{"formula": "EuCoOS", "sg": "P63mc", "xc": "DFT (r2SCAN)", "number of electrons in occupied 5d states per Eu atom": 1.2, "E_F-referenced center of mass of the occupied Eu 5d partial DOS [eV]": -4.45, "number of electrons in occupied 4f states per Eu atom": 6.7, "E_F-referenced center of mass of the occupied Eu 4f partial DOS [eV]": -0.38, "number of electrons in occupied 3d states per Co atom": 7.5, "E_F-referenced center of mass of the occupied Co 3d partial DOS [eV]": -2.94}
{"formula": "MgAg4Ga2", "sg": "No. 70", "xc": "DFT (r2SCAN)", "number of electrons in occupied 4d states per Ag atom": 9.8, "E_F-referenced center of mass of the occupied Ag 4d partial DOS [eV]": -5.28, "number of electrons in occupied 4s states per Ga atom": 1.4, "E_F-referenced center of mass of the occupied Ga 4s partial DOS [eV]": -6.65, "number of electrons in occupied 4p states per Ga atom": 2.8, "E_F-referenced center of mass of the occupied Ga 4p partial DOS [eV]": -3.35}
{"formula": "Ba2CuSbO6", "sg": "No. 139", "xc": "DFT (r2SCAN)", "number of electrons in occupied 5p states per Sb atom": 1.1, "E_F-referenced center of mass of the occupied Sb 5p partial DOS [eV]": -4.92, "number of electrons in occupied 2p states per O atom": 5.2, "E_F-referenced center of mass of the occupied O 2p partial DOS [eV]": -2.29}
{"formula": "Zr2Ti4In3N3", "sg": "No. 15", "xc": "DFT (r2SCAN)", "number of electrons in occupied 5p states per In atom": 2.3, "E_F-referenced center of mass of the occupied In 5p partial DOS [eV]": -3.21, "number of electrons in occupied 2p states per N atom": 4.1, "E_F-referenced center of mass of the occupied N 2p partial DOS [eV]": -5.58}
{"formula": "Ti3W", "sg": "P21/m", "xc": "DFT (r2SCAN)", "number of electrons in occupied 3d states per Ti atom": 2.9, "E_F-referenced center of mass of the occupied Ti 3d partial DOS [eV]": -1.23, "number of electrons in occupied 5d states per W atom": 5.2, "E_F-referenced center of mass of the occupied W 5d partial DOS [eV]": -2.08}
{"formula": "MgAg3Al3", "sg": "No. 148", "xc": "DFT (r2SCAN)", "number of electrons in occupied 4d states per Ag atom": 9.8, "E_F-referenced center of mass of the occupied Ag 4d partial DOS [eV]": -5.82, "number of electrons in occupied 3p states per Al atom": 2.6, "E_F-referenced center of mass of the occupied Al 3p partial DOS [eV]": -3.15}
{"formula": "ZrRuRhPt", "sg": "Pmmm", "xc": "DFT (r2SCAN)", "number of electrons in occupied 5d states per Pt atom": 8.8, "E_F-referenced center of mass of the occupied Pt 5d partial DOS [eV]": -3.86}
{"formula": "La6Au2S", "sg": "No. 14", "xc": "DFT (r2SCAN)", "number of electrons in occupied 5d states per La atom": 2.2, "E_F-referenced center of mass of the occupied La 5d partial DOS [eV]": -1.54, "number of electrons in occupied 4f states per La atom": 0.1, "E_F-referenced center of mass of the occupied La 4f partial DOS [eV]": -1.77, "number of electrons in occupied 5d states per Au atom": 9.5, "E_F-referenced center of mass of the occupied Au 5d partial DOS [eV]": -5.04}
{"formula": "Ba3Ni2Sn7", "sg": "No. 65", "xc": "DFT (r2SCAN)", "number of electrons in occupied 5p states per Sn atom": 3.0, "E_F-referenced center of mass of the occupied Sn 5p partial DOS [eV]": -2.22}
{"formula": "(N2H6)Br2·2H2O", "sg": "P21/c", "xc": "r²SCAN+rVV10", "number of electrons in occupied 2p states per N atom": 3.7, "DOS-weighted average of E − E_VBM over occupied N 2p states [eV]": -8.20, "number of electrons in occupied 1s states per H atom": 0.4, "DOS-weighted average of E − E_VBM over occupied H 1s states [eV]": -7.62, "number of electrons in occupied 2p states per O atom": 5.0, "DOS-weighted average of E − E_VBM over occupied O 2p states [eV]": -4.74}
{"formula": "Ce(BH4)3", "sg": "No. 226", "xc": "DFT (r2SCAN)", "number of electrons in occupied 5d states per Ce atom": 1.4, "DOS-weighted average of E − E_VBM over occupied Ce 5d states [eV]": -4.90, "number of electrons in occupied 4f states per Ce atom": 1.2, "DOS-weighted average of E − E_VBM over occupied Ce 4f states [eV]": -0.33, "number of electrons in occupied 2p states per B atom": 2.6, "DOS-weighted average of E − E_VBM over occupied B 2p states [eV]": -3.92}
{"formula": "ScZrFeSi2", "sg": "No. 12", "xc": "DFT (r2SCAN)", "number of electrons in occupied 3p states per Si atom": 3.1, "E_F-referenced center of mass of the occupied Si 3p partial DOS [eV]": -3.21}
{"formula": "Mg4CoIn", "sg": "No. 71", "xc": "DFT (r2SCAN)", "number of electrons in occupied 3d states per Co atom": 8.1, "E_F-referenced center of mass of the occupied Co 3d partial DOS [eV]": -1.86, "number of electrons in occupied 5s states per In atom": 1.7, "E_F-referenced center of mass of the occupied In 5s partial DOS [eV]": -5.68, "number of electrons in occupied 5p states per In atom": 3.7, "E_F-referenced center of mass of the occupied In 5p partial DOS [eV]": -2.32}
{"formula": "BiNiO3", "sg": "No. 146", "xc": "r²SCAN+U", "number of electrons in occupied 2p states per O atom": 5.0, "E_F-referenced center of mass of the occupied O 2p partial DOS [eV]": -3.11}
{"formula": "La2Zn7Ge", "sg": "No. 115", "xc": "DFT (r2SCAN)", "number of electrons in occupied 5d states per La atom": 2.8, "E_F-referenced center of mass of the occupied La 5d partial DOS [eV]": -1.94, "number of electrons in occupied 4f states per La atom": 0.2, "E_F-referenced center of mass of the occupied La 4f partial DOS [eV]": -1.45, "number of electrons in occupied 3d states per Zn atom": 10, "E_F-referenced center of mass of the occupied Zn 3d partial DOS [eV]": -7.33}
{"formula": "Y3Rh2B2N3", "sg": "No. 139", "xc": "DFT (r2SCAN)", "number of electrons in occupied 4d states per Y atom": 1.5, "E_F-referenced center of mass of the occupied Y 4d partial DOS [eV]": -3.59, "number of electrons in occupied 4d states per Rh atom": 8.2, "E_F-referenced center of mass of the occupied Rh 4d partial DOS [eV]": -3.21, "number of electrons in occupied 2p states per B atom": 2.1, "E_F-referenced center of mass of the occupied B 2p partial DOS [eV]": -4.66}
{"formula": "Mg3Ru3Ga2B", "sg": "No. 189", "xc": "DFT (r2SCAN)", "number of electrons in occupied 2p states per B atom": 2.6, "E_F-referenced center of mass of the occupied B 2p partial DOS [eV]": -3.59}
{"formula": "Rh5Zn2GeB2", "sg": "No. 127", "xc": "DFT (r2SCAN)", "number of electrons in occupied 4p states per Ge atom": 2.8, "E_F-referenced center of mass of the occupied Ge 4p partial DOS [eV]": -4.80, "number of electrons in occupied 2p states per B atom": 2.4, "E_F-referenced center of mass of the occupied B 2p partial DOS [eV]": -5.10}
{"formula": "Ag3AlS3", "sg": "No. 14", "xc": "DFT (r2SCAN)", "number of electrons in occupied 4d states per Ag atom": 9.8, "DOS-weighted average of E − E_VBM over occupied Ag 4d states [eV]": -3.56, "number of electrons in occupied 3p states per Al atom": 1.7, "number of electrons in occupied 3p states per S atom": 4.9, "DOS-weighted average of E − E_VBM over occupied S 3p states [eV]": -3.25}
{"formula": "LaNi2Ga5", "sg": "No. 71", "xc": "DFT (r2SCAN)", "number of electrons in occupied 5d states per La atom": 2.1, "E_F-referenced center of mass of the occupied La 5d partial DOS [eV]": -2.71, "number of electrons in occupied 4f states per La atom": 0.2, "E_F-referenced center of mass of the occupied La 4f partial DOS [eV]": -1.59, "number of electrons in occupied 3d states per Ni atom": 8.9, "E_F-referenced center of mass of the occupied Ni 3d partial DOS [eV]": -2.35}
{"formula": "HfNbGaC", "sg": "P-3m1", "xc": "DFT (r2SCAN)", "number of electrons in occupied 4p states per Ga atom": 2.2, "E_F-referenced center of mass of the occupied Ga 4p partial DOS [eV]": -2.55, "number of electrons in occupied 2p states per C atom": 3.2, "E_F-referenced center of mass of the occupied C 2p partial DOS [eV]": -4.05}
{"formula": "Ca5Mn8O13", "sg": "R3m", "xc": "r²SCAN+U", "number of electrons in occupied 3d states per Mn atom": 5.2, "DOS-weighted average of E − E_VBM over occupied Mn 3d states [eV]": -2.55, "number of electrons in occupied 2p states per O atom": 5.3, "DOS-weighted average of E − E_VBM over occupied O 2p states [eV]": -3.14}
{"formula": "LaNi4Au8", "sg": "No. 139", "xc": "DFT (r2SCAN)", "number of electrons in occupied 5d states per Au atom": 9.7, "E_F-referenced center of mass of the occupied Au 5d partial DOS [eV]": -4.58}
{"formula": "CuNiSe2", "sg": "No. 2", "xc": "DFT (r2SCAN)", "number of electrons in occupied 3d states per Cu atom": 9.7, "E_F-referenced center of mass of the occupied Cu 3d partial DOS [eV]": -2.86, "number of electrons in occupied 3d states per Ni atom": 8.8, "E_F-referenced center of mass of the occupied Ni 3d partial DOS [eV]": -1.99, "number of electrons in occupied 4p states per Se atom": 4.6, "E_F-referenced center of mass of the occupied Se 4p partial DOS [eV]": -4.19}